Simulation summary

baddeleyite-type hafnium oxide, Hf-site Na, in the q = -3 charge state | HSE06 hybrid DFT | distance from Na to O (the 4th to 5th nearest O) 2.33 Å | stretching force constant between Na and O (the 4th to 5th nearest O) 0.8 eV/Å² | distance from Na to O (the 6th nearest O) 2.37 Å | stretching force constant between Na and O (the 6th nearest O) 0.6 eV/Å² | distance from Na to O (the 7th nearest O) 2.43 Å | stretching force constant between Na and O (the 7th nearest O) 0.1 eV/Å²